Calculated properties

## V_O–Cl complex near the a-SiO2/a-InGaZnO4 interface, model 2, d_int = 3.2 Å (in a-InGaZnO4, from interface #1)
HISS results
remark: one site in one model; a nearby site is lower; a lower state of another sort isn't counted; a lower structure may be missing; not checked against measurements
ΔE of the passivation reaction with Cl2 molecules as reference, EF = midgap of a-InGaZnO4 (ΔE < 0 exothermic): -1.56 eV
ΔE of the reaction defect + HCl → passivated defect + 1/2 H2 at EF = midgap of amorphous InGaZnO4 (ΔE < 0 exothermic): -0.54 eV

## oxygen-vacancy–chlorine complex near the interface of an amorphous Al2O3 film on amorphous InGaZnO4, d_int = 0.2 Å (in a-InGaZnO4, from interface #1)
HISS results
remark: one site in one model; a lower structure may be missing; not checked against measurements
ΔE of the passivation reaction with Cl2 molecules as reference, EF = midgap of a-InGaZnO4 (ΔE < 0 exothermic): -0.27 eV
ΔE of the reaction defect + HCl → passivated defect + 1/2 H2 at EF = midgap of amorphous InGaZnO4 (ΔE < 0 exothermic): 0.75 eV

## a Si dangling bond (backed by three O) with added Cl near the interface of SiO2 on Si(001), 3.1 Å into the amorphous SiO2 from interface 1
HISS results
remark: one site in one model; the site was built around H, so may be tight; a lower structure may be missing; not checked against measurements
energy of the passivation reaction with respect to free Cl2 molecules, for a Fermi level at the center of the Si bandgap (negative values exothermic): -3.83 eV
energy change on passivation by HCl, giving off 1/2 H2, with the Fermi level at the centre of the silicon band gap (negative if energy is released): -2.81 eV

## oxygen-vacancy–chlorine complex near the interface of an amorphous HfO2 film on amorphous In2O3, d_int = 2.4 Å (in a-In2O3, from interface #1)
HSE06 results
remark: one site in one model; a lower structure may be missing; includes a wider rearrangement of the stack; not checked against measurements
ΔE of the passivation reaction with Cl2 molecules as reference, EF = midgap of a-In2O3 (ΔE < 0 exothermic): 1.02 eV
ΔE of the reaction defect + HCl → passivated defect + 1/2 H2 at EF = midgap of amorphous In2O3 (ΔE < 0 exothermic): 2.00 eV

## a Si dangling bond (backed by two N and one O) with added Cl near the interface of Si4O5N2 on Si(001), 1.9 Å into the amorphous Si4O5N2 from interface 1
HISS results
remark: one site in one model; the site was built around H, so may be tight; a lower structure may be missing; not checked against measurements
energy of the passivation reaction with respect to free Cl2 molecules, for a Fermi level at the center of the Si bandgap (negative values exothermic): -2.61 eV
energy change on passivation by HCl, giving off 1/2 H2, with the Fermi level at the centre of the silicon band gap (negative if energy is released): -1.59 eV